{"compound": "Ga2PSb", "space_group": "P1", "system": "Al_Ga center (site 4 of 6), 1 out of 12", "method": "TM", "remark": "doubtful: it includes the strain energy of another functional's geometry", "substitution energy [eV]": -0.10}
{"compound": "TiNb3C2Ge2", "space_group": "P3m1", "system": "Zr_Ti center, 1 out of 4", "method": "r²SCAN", "substitution energy [eV]": 0.02}
{"compound": "L12 Co3Ta", "system": "Cu_Co center, 1 out of 24", "method": "PET-OMat-S (machine-learned potential)", "substitution energy [eV]": 0.41}
{"compound": "SbSeCl", "space_group": "P63mc", "system": "Br_Se center, 1 out of 18", "method": "LDA", "remark": "doubtful: it includes the strain energy of another functional's geometry", "substitution energy [eV]": -0.02}
{"compound": "cubic CaSiO3 perovskite", "space_group": "Pm-3m", "system": "W substituting for Ca, 1 in 8", "method": "r²SCAN", "remark": "doubtful: the run may have ended in a false, metastable or unconverged electronic or spin state", "substitution energy [eV]": 11.64}
{"compound": "ZnFe4Ta", "space_group": "F-43m", "system": "Zr_Ta center, 1 out of 4", "method": "PET-OMat-S (machine-learned potential)", "substitution energy [eV]": -0.39}
{"compound": "pyrochlore In2Si2O7", "system": "Ge_Si center, 1 out of 8", "method": "PBEsol", "substitution energy [eV]": 3.02}
{"compound": "SrNiSi3", "space_group": "I4mm", "system": "Al substituting for Si (5-fold site), 1 in 27", "method": "optB88-vdW", "remark": "doubtful: it includes the strain energy of another functional's geometry", "substitution energy [eV]": 0.08}
{"compound": "NaBiZr2O6", "space_group": "R3", "system": "Sb substituting for Bi, 1 in 4", "method": "PET-OMat-S (machine-learned potential)", "substitution energy [eV]": 0.07}
{"compound": "Zn2Cd3Se2Te3", "space_group": "Cm", "system": "Au_Cd center (next to 4 Se), 1 out of 9", "method": "PBEsol", "substitution energy [eV]": 1.85}
{"compound": "CoRu3Ca2Ge4", "space_group": "P-4m2", "system": "Fe_Ru center (site 1 of 3), 1 out of 9", "method": "HSE06", "substitution energy [eV]": 2.21}
{"compound": "TiO", "space_group": "P-62m", "system": "In substituting for Ti (6-fold site), 1 in 18", "method": "r²SCAN", "substitution energy [eV]": 5.37}
{"compound": "PdLaP", "space_group": "P63/mmc", "system": "Pt_Pd center, 1 out of 8", "method": "rev-vdW-DF2", "remark": "doubtful: it includes the strain energy of another functional's geometry", "substitution energy [eV]": -0.22}
{"compound": "Co6CaAs4", "space_group": "P-6m2", "system": "Pd_Co center (11-fold site), 1 out of 18", "method": "PBEsol", "remark": "doubtful: the cells may be in different spin or electronic states, so their differences needn't come from the stated change", "substitution energy [eV]": 0.11}
{"compound": "KICl2", "space_group": "P63/mmc", "system": "Na substituting for K, 1 in 8", "method": "r²SCAN", "substitution energy [eV]": 0.48}
{"compound": "rocksalt InAs", "space_group": "Fm-3m", "system": "Zr_In center, 1 out of 16", "method": "HSE06", "remark": "doubtful: it includes the strain energy of another functional's geometry", "substitution energy [eV]": -2.00}
{"compound": "SnNiPdZr", "space_group": "F-43m", "system": "Ta_Zr center, 1 out of 8", "method": "PBEsol", "substitution energy [eV]": 1.44}
{"compound": "TiTaCr4", "space_group": "F-43m", "system": "Mn substituting for Ti, 1 in 4", "method": "r²SCAN", "substitution energy [eV]": 1.02}
{"compound": "In2S3", "space_group": "I41/amd", "system": "Se_S center (site 1 of 3), 1 out of 24", "method": "vdW-DF3-opt2", "substitution energy [eV]": 0.46}
{"compound": "SnZnTl2Se4", "space_group": "I-42m", "system": "Bi_Zn center, 1 out of 4", "method": "LDA", "remark": "doubtful: it includes the strain energy of another functional's geometry", "substitution energy [eV]": 1.75}
{"compound": "RhIrY2", "space_group": "P4/mmm", "system": "Pt_Rh center, 1 out of 8", "method": "HSE06", "substitution energy [eV]": -0.51}
{"compound": "NiMn5S8", "space_group": "I-4m2", "system": "Ti_Mn center (6-fold site), 1 out of 10", "method": "PBEsol", "substitution energy [eV]": -1.84}
{"compound": "AlGaIn4Sb6", "space_group": "Pmm2", "system": "P_Sb center (site 1 of 6), 1 out of 12", "method": "PBEsol", "remark": "doubtful", "substitution energy [eV]": 0.24}
{"compound": "MoTiTe4", "space_group": "P-3m1", "system": "I_Te center (site 1 of 4), 1 out of 24", "method": "vdW-DF3-opt1", "substitution energy [eV]": -0.76}